tetragonal magnesium manganese(III) oxide in No. 141 by PBEsol+DMFT at 600 K, paramagnetic -> highest DMFT-calculated instantaneous local moment along the quantization axis 3.97 Bohr magnetons, largest long-lived local moment along one axis in paramagnetic DMFT 3.89 Bohr magnetons
rhombohedral Zr2FeCo3 (20-25) surface in No. 166 by r2SCAN -> work function φ 3.85 eV
Mn2RhPb in I-4m2, (112) surface by r2SCAN -> specific surface energy 0.84 J/m²
monoclinic RbCO2F in No. 11 by diffusion Monte Carlo on cohesion (with LDA's fixed nodes) -> diffusion Monte Carlo cohesive energy 4.91 eV atom⁻¹